Hf2CSn MAX phase in P63/mmc / DFT-PBEsol (remark: doubtful) / DOS within ~0.4 eV of E<sub>F</sub> 0.353 states/eV per atom
PtNi3Si4 in Pm, Pd substituting for Ni (site 3 of 3), 16.7% Pd / r²SCAN+SOC / DOS within ~0.4 eV of E<sub>F</sub> 0.295 states/eV per atom
AgCuAl<sub>2</sub> in Pmmm, neutral silver vacancy, cell size N<sub>atoms</sub> = 32 / DFT-PBEsol / DOS within ~0.4 eV of E<sub>F</sub> 0.306 states/eV per atom
Ti<sub>4</sub>Nb<sub>3</sub>Al<sub>9</sub> in P4/mmm, neutral niobium vacancy (site 2 of 2), cell size N<sub>atoms</sub> = 32 / DFT (LDA) / DOS within ~0.4 eV of E<sub>F</sub> 0.690 states/eV per atom
WCu in P4/mmm, neutral W vacancy, under -3% of biaxial strain in the (001) plane, 32-atom cell / DFT-PBEsol / DOS within ~0.4 eV of E<sub>F</sub> 0.660 states/eV per atom
Ti<sub>2</sub>GeSi<sub>3</sub> in C222<sub>1</sub> / DFT-PBE / DOS within ~0.4 eV of E<sub>F</sub> 0.353 states/eV per atom
LaRu<sub>3</sub>GeSi in P-6c2, arsenic replacing germanium, x_As = 25% / DFT-PBE (remark: doubtful: the cell's symmetry or starting geometry may have kept it from a lower structure) / DOS within ~0.4 eV of E<sub>F</sub> 0.817 states/eV per atom
FeNiTlTe<sub>2</sub> in F222 / DFT-PBEsol / DOS within ~0.4 eV of E<sub>F</sub> 0.864 states/eV per atom / electron spin polarization in an energy window around E<sub>F</sub> -20.31 % / highest spin moment of any atom 2.197 μ_B
TaWMo<sub>2</sub>Se<sub>8</sub> in Pmm2, neutral molybdenum vacancy (site 2 of 2), cell size N<sub>atoms</sub> = 24 / rVV10 / DOS within ~0.4 eV of E<sub>F</sub> 0.622 states/eV per atom
HfTiSe<sub>2</sub>Te<sub>2</sub> in P3m1 / r²SCAN+rVV10 / DOS within ~0.4 eV of E<sub>F</sub> 0.246 states/eV per atom
hafnium digermanide (HfGe<sub>2</sub>) in Cmcm, neutral boron in an interstitial position, cell size N<sub>atoms</sub> = 30 / TPSS / DOS within ~0.4 eV of E<sub>F</sub> 0.293 states/eV per atom
Th<sub>2</sub>GaH<sub>4</sub> in I4/mcm / DFT-r2SCAN / DOS within ~0.4 eV of E<sub>F</sub> 0.224 states/eV per atom
PtMo3Se8 in Pmm2 / rVV10 / DOS within ~0.4 eV of E<sub>F</sub> 0.364 states/eV per atom
Co3ZnSi5 in P3m1, neutral Co-on-Zn antisite, 36-atom cell / DFT-PBE / DOS within ~0.4 eV of E<sub>F</sub> 0.509 states/eV per atom / electron spin polarization in an energy window around E<sub>F</sub> -3.69 % / highest spin moment of any atom 0.782 μ_B
WMoN<sub>2</sub> in P6<sub>3</sub>/mmc, neutral tungsten vacancy, cell size N<sub>atoms</sub> = 32 / DFT-r2SCAN / DOS within ~0.4 eV of E<sub>F</sub> 0.312 states/eV per atom
hcp cadmium metal(10-10) slab in P6<sub>3</sub>/mmc, 12.7 Å thick film / WC / DOS within ~0.4 eV of E<sub>F</sub> 0.310 states/eV per atom
Ti3Al2N5 in C2/m / DFT-r2SCAN / DOS within ~0.4 eV of E<sub>F</sub> 0.325 states/eV per atom
zinc tin nitride (ZnSnN<sub>2</sub>) in P-6m2 / DFT (LDA) / DOS within ~0.4 eV of E<sub>F</sub> 0.138 states/eV per atom
NbSnS<sub>2</sub> in P6<sub>3</sub>/mmc / DFT-r2SCAN / DOS within ~0.4 eV of E<sub>F</sub> 0.331 states/eV per atom
Cr<sub>5</sub>NbC<sub>6</sub> in Pmmm / DFT (LDA) / DOS within ~0.4 eV of E<sub>F</sub> 0.847 states/eV per atom / electron spin polarization in an energy window around E<sub>F</sub> 26.16 % / highest spin moment of any atom 0.916 μ_B
IrPt<sub>3</sub>Si<sub>4</sub> in Pm, gallium replacing silicon (site 1 of 4), x_Ga = 25% / r²SCAN+rVV10 / DOS within ~0.4 eV of E<sub>F</sub> 0.167 states/eV per atom
Li<sub>2</sub>ZnVO<sub>4</sub> in P-6m2, neutral lithium vacancy, cell size N<sub>atoms</sub> = 32 / LDA+U / DOS within ~0.4 eV of E<sub>F</sub> 0.115 states/eV per atom
Mo3ReS5Te3 in Pm / DFT-r2SCAN (remark: doubtful) / DOS within ~0.4 eV of E<sub>F</sub> 0.318 states/eV per atom
BaPtSb in P-6m2, neutral interstitial antimony, cell size N<sub>atoms</sub> = 24 / DFT-r2SCAN / DOS within ~0.4 eV of E<sub>F</sub> 0.384 states/eV per atom